Task: estimate the r2SCAN+D3(BJ) result for SrGa2As2 (P63/mmc, #194) (remark: doubtful: it includes the strain energy of another functional's geometry).
Answer: formation enthalpy -0.8 eV/atom

Task: estimate the HSE06+D3 result for C6H5BrN2 (P-1, #2) (P = 2 GPa).
Answer: calculated minimum direct energy gap 3.099 eV